{"formula": "NbTiC2", "sg": "P4/mmm, no. 123", "case": "(110) surface plane, film 11.0 angstroms in thickness", "xc": "PBE", "calculated E_g [eV]": 0.00}
{"formula": "Zr2CN", "sg": "P4/mmm, no. 123", "xc": "PBEsol", "mean density of states in a window of roughly ±0.4 eV centred on E_F [states/eV per atom]": 0.255, "ΔE_mix vs. Fm-3m ZrN and Fm-3m ZrC [meV per atom]": -44.66}
{"formula": "TiSi", "case": "(010) film, about 8 Å thick, with Zr for the outermost Ti", "xc": "PBEsol", "WF [eV]": 3.37}
{"formula": "TaTiCN", "sg": "R3m, no. 160", "case": "neutral titanium vacancy defect, 28-atom cell, chemical potentials of the pure elements", "xc": "r2SCAN", "defect formation energy [eV]": 3.75}
{"formula": "rock-salt LaSb", "sg": "Fm-3m, no. 225", "xc": "PBE+D3(BJ)", "mean density of states in a window of roughly ±0.4 eV centred on E_F [states/eV per atom]": 0.170}
{"formula": "HfTiS2Se2", "sg": "P2/m", "case": "As substituting for Se, 25% As", "xc": "LDA", "mean density of states in a window of roughly ±0.4 eV centred on E_F [states/eV per atom]": 0.311}
{"formula": "In6Se3Te2S", "sg": "Cm", "xc": "PBE+D3", "remark": "doubtful: it includes the strain energy of another functional's geometry", "formation energy from the elements [eV/atom]": -0.47}
{"formula": "GaSe", "case": "isolated sheet, biaxial strain ε_∥ = -1%", "xc": "HSEsol", "ionization energy [eV]": 6.52}
{"formula": "Rh2O3", "sg": "R-3c, no. 167", "xc": "PBE0@PBE", "calculated E_g [eV]": 2.85, "expt.": "band gap = 1.4 eV (I)"}
{"formula": "Zn3Cd2MgO6", "sg": "P31m, no. 157", "case": "(10-10) surface plane, film 5.1 angstroms in thickness", "xc": "r2SCAN", "ionization energy [eV]": 5.82}
{"formula": "NbWS3Te", "sg": "P3m1", "case": "P substituting for S (site 2 of 3), 1 in 12", "xc": "PBE+D3(BJ)", "energy of substitution [eV]": 1.73}
{"formula": "Pb2RuTaO6", "sg": "P4/mmm", "xc": "PBEsol", "V/N [A^3/atom]": 12.7}
{"formula": "kesterite-type SnZnCu2S4", "case": "chlorine on the sulfur site, 6.25% Cl-doped", "xc": "PBEsol", "a-axis length [Å]": 5.402, "lattice parameter c [Å]": 10.85, "⟨d_NN⟩ (dopant site, 4-fold coordination) [Å]": 2.578, "atomic volume change ΔΩ/Ω_0 [%]": 1.470}
{"formula": "InGaSb2", "sg": "P3m1", "case": "(11-20) surface, 4.5 Å film", "xc": "PBEsol", "electron affinity [eV]": 3.82}
{"formula": "Sn3C2Ge", "sg": "P3m1, no. 156", "xc": "PET-OMAD-S (machine-learned potential)", "V/N [A^3/atom]": 19.4}
{"formula": "Si7Ge", "sg": "P-43m", "xc": "PBE", "bulk modulus K [GPa]": 85}